{"formula": "Ag2MgSiTe4", "sg": "I-42m", "xc": "r2SCAN meta-GGA", "electronic part of the relative permittivity at the r²SCAN level": 8.00}
{"formula": "SiTeS", "sg": "P21/c", "xc": "r2SCAN meta-GGA", "electronic part of the relative permittivity at the r²SCAN level": 5.71}
{"formula": "SnC6P2H18Cl4", "sg": "P2_1/c, No. 14", "xc": "r2SCAN meta-GGA", "electronic part of the relative permittivity at the r²SCAN level": 2.90}
{"formula": "In3PTe3", "sg": "Pmn2_1, No. 31", "xc": "r2SCAN meta-GGA", "electronic part of the relative permittivity at the r²SCAN level": 9.79}
{"formula": "Li2W2O7 (lithium ditungstate)", "sg": "P-1, No. 2", "xc": "r2SCAN meta-GGA", "electronic part of the relative permittivity at the r²SCAN level": 3.48}
{"formula": "ordered Mg0.25Hg0.75S", "sg": "P-43m, No. 215", "xc": "r2SCAN meta-GGA", "electronic part of the relative permittivity at the r²SCAN level": 7.18}
{"formula": "ErOF (erbium oxyfluoride)", "sg": "R-3m, No. 166", "xc": "r2SCAN meta-GGA", "electronic part of the relative permittivity at the r²SCAN level": 3.22}
{"formula": "CaY2BeO5", "sg": "P2_1/c, No. 14", "xc": "r2SCAN meta-GGA", "electronic part of the relative permittivity at the r²SCAN level": 4.08}
{"formula": "CdZn4Se4S", "sg": "Imm2", "xc": "r2SCAN meta-GGA", "electronic part of the relative permittivity at the r²SCAN level": 6.26}
{"formula": "Er2Ti2O7", "sg": "Fd-3m", "xc": "r2SCAN meta-GGA", "electronic part of the relative permittivity at the r²SCAN level": 5.39}
{"formula": "NiSi64", "sg": "R-3m, No. 166", "xc": "r2SCAN meta-GGA", "electronic part of the relative permittivity at the r²SCAN level": 12.40}
{"formula": "Li2ZnSiS4", "sg": "I-4", "xc": "r2SCAN meta-GGA", "electronic part of the relative permittivity at the r²SCAN level": 4.36}
{"formula": "Ag8Ga7BO16", "sg": "C2/m", "xc": "r2SCAN meta-GGA", "electronic part of the relative permittivity at the r²SCAN level": 5.81}
{"formula": "BaGeN2", "sg": "Pbca, No. 61", "xc": "r2SCAN meta-GGA", "electronic part of the relative permittivity at the r²SCAN level": 5.85}
{"formula": "ErAgW2O8", "sg": "C2/m, No. 12", "xc": "r2SCAN meta-GGA", "electronic part of the relative permittivity at the r²SCAN level": 4.52}
{"formula": "La3YSc4O12", "sg": "Pm, No. 6", "xc": "r2SCAN meta-GGA", "electronic part of the relative permittivity at the r²SCAN level": 4.56}